{"formula": "La4AsTe3", "sg": "R-3m", "case": "(10-10) facet, film 5.1 angstroms in thickness", "xc": "rev-vdW-DF2", "remark": "doubtful: it includes the strain energy of another functional's geometry", "surface energy σ [J/m²]": 0.8}
{"formula": "CdZn2SSe2", "sg": "I-4m2", "case": "(100) facet, film 10.0 angstroms in thickness", "xc": "SCAN+rVV10", "remark": "doubtful: it includes the strain energy of another functional's geometry", "surface energy σ [J/m²]": 0.5}
{"formula": "Rb2ZnGe", "sg": "Cmcm", "case": "(010) facet, film 11.8 angstroms in thickness", "xc": "r2SCAN", "surface energy σ [J/m²]": 0.5}
{"formula": "AgHg2InS4", "sg": "Cm", "case": "(010) facet, film 8.2 angstroms in thickness", "xc": "r2SCAN", "surface energy σ [J/m²]": 0.3}
{"formula": "Ag4Cu", "sg": "C2/c", "case": "(001) facet, film 9.2 angstroms in thickness", "xc": "HSE06", "remark": "doubtful: it includes the strain energy of another functional's geometry", "surface energy σ [J/m²]": 0.8}
{"formula": "ZnTe (zinc telluride)", "sg": "P6422", "case": "(11-20) facet, film 11.4 angstroms in thickness", "observed": "ZnTe (F-43m): surface energy 0.56 J/m² ((110) face, fracture energy, fracture experiments)", "xc": "PET-OMat-S (machine-learned potential)", "surface energy σ [J/m²]": 0.3}
{"formula": "Sc5ZrAu4", "sg": "P4/mmm", "case": "(110) facet, film 9.4 angstroms in thickness", "xc": "HISS", "remark": "doubtful: it includes the strain energy of another functional's geometry", "surface energy σ [J/m²]": 1.2}
{"formula": "FeCo4", "sg": "I4/m", "case": "(110) facet, film 8.8 angstroms in thickness", "xc": "r2SCAN", "surface energy σ [J/m²]": 2.8}